DFT results

r²SCAN gives the recoil ejection of Hf from the surface of monoclinic HfO2(-111) with a hydroxylated surface of 2.3 μ1-OH and 2.3 bridging OH per nm², in which 0.8 OH per nm² were replaced by Cl (outward normal recoil of Hf (6 Hf-O, 1 Hf-Cl surface bonds, depth 1.91 Å below the top atom), cell area 1.31 nm², 0 K) (remark: not checked against measurements) a frozen-atom removal energy (to take neutral Hf far away with every atom frozen) of 24.94 eV.